Computed values

YAlSi (I41md), (110) surface, 5.7 Å film | HSE06 | work function 3.83 eV
Pt3AgCu8 (C2/m) | PBEsol | lowest ω_opt(Γ) (< 0 if imaginary) 52.89 cm^-1
La3Bi2Se, film with its surfaces parallel to the (10-10) planes, ≈12-Å-thick layer with the outermost Bi substituted by Sb, indices in the ordered crystal's lattice basis | PBEsol | mean density of states in a window of roughly ±0.2 eV centred on EF 0.724 states/eV per atom
palmierite-type Ba3Nb2O8 (R-3m), Ge substituting for O (2-fold site), 1 in 32 | HSE06 | calculated max. energy gap near EF 1.969 eV | calculated E_gap (HOMO-LUMO) 1.969 eV | total magnetization of the cell 2 Bohr magnetons | maximum local spin moment 0.632 Bohr magnetons
Co5Cu2(11-20) surface (R-3m), slab thickness = 6.2 Å | r2SCAN | total magnetic moment per atom 1.34 μB per atom
Ag2Cr2SiS6(010) surface (C2/m), slab thickness = 15.4 Å | HSE12 (remark: not the ground state) | E_vac − E_CBM 4.07 eV
KSrRhH6 (F-43m), neutral missing H atom (v_H), periodic cell with 36 atoms | r2SCAN | calculated max. energy gap near EF 1.370 eV | calculated E_gap (HOMO-LUMO) 0.997 eV
Hf7TaC6N2 (Cm), neutral missing Hf atom (v_Hf) (site 7 of 7), 48-atom host supercell, chemical potentials taken from the elemental phases | WC (remark: doubtful: it includes the strain energy of another functional's geometry) | defect formation energy 7.72 eV
W4Mo4Cr(010) surface (Fmmm), slab thickness = 4.7 Å | MACE-MPA-0 (machine-learned potential) | surface formation energy 3.43 J m-2
Nb4SnAuC2 (C2/m) | PBEsol | formation energy per atom -0.56 eV/atom
TiNb3C2N2 (I4/mmm), neutral C on the N site (C_N), 32-atom host supercell, chemical potentials taken from the elemental phases | PBEsol | defect formation energy 1.25 eV
LaY2Ni4Zn2 (C2/m) | SevenNet-0 (machine-learned potential) | mean atomic volume 18.4 A^3/atom
Al5P3AsSb (R3m) | PBEsol | calculated E_gap (HOMO-LUMO) 0.037 eV
Y2RuIr3Ga4 (P-4m2), neutral missing Ga atom (v_Ga) (site 2 of 3), 30-atom host supercell, chemical potentials taken from the elemental phases | r²SCAN+SOC (remark: doubtful: it includes the strain energy of another functional's geometry) | defect formation energy 1.36 eV
WMoS4 (Cm), 2D sheet, N = 2 layers | r²SCAN+D3(BJ) (remark: doubtful) | valence band maximum below the vacuum level 5.58 eV
Tl2CdGeSe4(001) surface (I-42m), slab thickness = 13.4 Å | HSE06 | calculated minimum vertical band gap 0.525 eV; vs lab value: bulk Tl2CdGeSe4 (tetragonal, I-42m): band gap 1.71 eV
ZrCuSn (P63mc), neutral Zr vacancy, 36-atom cell, from the pure elements | r2SCAN | defect formation energy 1.43 eV
TiPt2SSe5 (P3m1), substitutional Sb on the S site (Sb_S), 1 out of 4 | MS1 | mean density of states in a window of roughly ±0.4 eV centred on EF 0.275 states/eV per atom
Ir3Se2Te4 (C2/m) | r2SCAN | mean Se–neighbor distance (3 nearest neighbors) 2.545 angstrom
Ti4Fe2As3(010) surface (Amm2), slab thickness = 22.1 Å | r2SCAN (remark: doubtful) | total magnetic moment per atom 0.44 μB per atom
InGa3N2As2(11-20) surface (R3m), slab thickness = 3.6 Å | PBEsol | surface formation energy 0.10 J m-2
Pt5PdCu6 (P2/m), (001) surface, 6.5 Å film | r2SCAN | average nearest-neighbour interatomic distance 2.616 angstrom | z_max − z_min of the slab's atomic positions 4.347 angstrom | shortest interatomic distance d_min 2.601 angstrom
manganese aluminum (P4/mmm), substitutional Bi on the Mn site (Bi_Mn), 6.25% Bi substitution | HSE06 | mean density of states in a window of roughly ±0.4 eV centred on EF 0.391 states/eV per atom | spin polarization near EF -24.13 % | total magnetization of the cell 56.3 Bohr magnetons | maximum local spin moment 4.169 Bohr magnetons
Cs2AgNbS4(010) surface (Fddd), slab thickness = 17.6 Å | r²SCAN+D3(BJ)+SOC (remark: doubtful: it includes the strain energy of another functional's geometry) | surface formation energy 0.29 J m-2